Calculations on the Hf-W compound HfW [P2_1/m] (with the lattice vectors of TiW) with DFT (PBEsol) yield a resistivity at 300 K of 15.2 μΩ cm. Calculations on the Ag-Ni-Al compound AgNi3Al4 [Cmmm] with DFT (PBEsol) yield a resistivity at 300 K of 9.3 μΩ cm. Calculations on NbVC [P4/nmm] with r2SCAN meta-GGA yield a resistivity at 300 K of 14.0 μΩ cm. With DFT (PBEsol), we obtain for the Ta-V-Mo compound TaV3Mo4 [Pmmm] a resistivity at 300 K of 6.0 μΩ cm. Calculations on the Sc-W compound ScW5 [Cmmm] with DFT (PBEsol) yield a resistivity at 300 K of 11.0 μΩ cm. With r2SCAN meta-GGA, we obtain for the yttrium hafnium arsenide Y2HfAs3 [P-3m1] a resistivity at 300 K of 26.2 μΩ cm. With r2SCAN meta-GGA, we obtain for Mg2Sc2Cu3Zn [P-4m2] (on the lattice of Mg2Sc2Au3Zn) a resistivity at 300 K of 24.5 μΩ cm. Calculations on AgAl4 [C2/m] with r2SCAN meta-GGA yield a resistivity at 300 K of 5.6 μΩ cm. With r2SCAN meta-GGA, we obtain for the hafnium oxide Hf4O [Pm-3m] a resistivity at 300 K of 22.0 μΩ cm. With DFT (PBEsol), we obtain for the zinc scandium selenide ZnScSe2 [R-3m] (with the lattice vectors of MgScSe2) a resistivity at 300 K of 67.9 μΩ cm. With DFT (PBEsol), we obtain for Pt2Mo-type MoNi2 [Immm] a resistivity at 300 K of 15.5 μΩ cm. Calculations on the La-Cu-Ga-Al compound La2CuGaAl6 [P4mm] with r2SCAN meta-GGA yield a resistivity at 300 K of 36.2 μΩ cm. With r2SCAN meta-GGA, we obtain for the hafnium titanium molybdenum nitride HfTi2MoN4 [P3m1] (remark: doubtful) a resistivity at 300 K of 105.7 μΩ cm. Calculations on the hafnium niobium titanium nitride HfNbTi2N2 [Pm] with r2SCAN meta-GGA yield a resistivity at 300 K of 47.5 μΩ cm. With DFT (PBEsol), we obtain for the rhodium silicide RhSi2 [Fm-3m] (remark: doubtful: two programs disagree under PBEsol) a resistivity at 300 K of 18.9 μΩ cm. With r2SCAN meta-GGA, we obtain for V6RhSi [Pm-3] (remark: doubtful) a resistivity at 300 K of 118.7 μΩ cm. With DFT (PBEsol), we obtain for Ta [Im-3m] (+6.75% shear strain between [110] and [001]) a resistivity at 300 K of 14.7 μΩ cm. In experiments on unstrained Ta (Im-3m), the resistivity is 12.45 μΩ cm (293 K). Calculations on the Pt-Au compound PtAu [P4/nmm] (superlattice with a 4 + 4 repeat) with DFT (PBEsol) yield a resistivity at 300 K of 10.6 μΩ cm. When Au0.5Pt0.5 (alloy) is measured, the resistivity is 43.5 μΩ cm (quenched single-phase solid solution, approximate maximum near 50% Au). With DFT (PBEsol), we obtain for the Ta-Rh-Zn compound TaRhZn2 [P4mm] a resistivity at 300 K of 43.6 μΩ cm. Calculations on VPt2 [Cmcm] with r2SCAN meta-GGA yield a resistivity at 300 K of 43.9 μΩ cm. Calculations on the Ca-Au-Cu compound Ca2AuCu [Fm-3m] with DFT (PBEsol) yield a resistivity at 300 K of 12.4 μΩ cm. With DFT (PBEsol), we obtain for the lanthanum titanium silicide LaTi2Si4 [I4/mmm] a resistivity at 300 K of 44.7 μΩ cm. Calculations on the Y-Cu-Zn compound Y2Cu2Zn [Immm] (with the lattice vectors of Y2Pt2Zn) with DFT (PBEsol) yield a resistivity at 300 K of 51.6 μΩ cm. With DFT (PBEsol), we obtain for the Cu-Sn compound Cu5Sn [F-43m] a resistivity at 300 K of 17.6 μΩ cm. Experiment gives Cu5Sn (phase not stated) a resistivity of 27.5 μΩ cm (298 K). With r2SCAN meta-GGA, we obtain for ordered Ca2Sb0.5As0.5 [P4/mmm] a resistivity at 300 K of 30.9 μΩ cm. With DFT (PBEsol), we obtain for ScZr2Al [I-4m2] a resistivity at 300 K of 61.4 μΩ cm. With DFT (PBEsol), we obtain for B19 NbPt a resistivity at 300 K of 14.9 μΩ cm. Calculations on the lanthanum zinc silicide LaZn3Si [I4mm] (with the lattice vectors of LaZn3Al) with r2SCAN meta-GGA yield a resistivity at 300 K of 24.6 μΩ cm. Calculations on the Hf-Rh-Pd-Cu compound HfRhPdCu [Pmmm] with r2SCAN meta-GGA yield a resistivity at 300 K of 17.5 μΩ cm. With r2SCAN meta-GGA, we obtain for the Ru-Ni-Cu-Ga compound RuNiCuGa [F-43m] a resistivity at 300 K of 14.2 μΩ cm. With r2SCAN meta-GGA, we obtain for the Zn-La-Pt-Au compound ZnLaPtAu [R3m] (with the lattice vectors of MgLaPtAu) a resistivity at 300 K of 23.1 μΩ cm. Calculations on the scandium zirconium arsenide Sc3ZrAs2 [P-4m2] (with the lattice vectors of Sc3ZrSb2) with r2SCAN meta-GGA yield a resistivity at 300 K of 89.0 μΩ cm.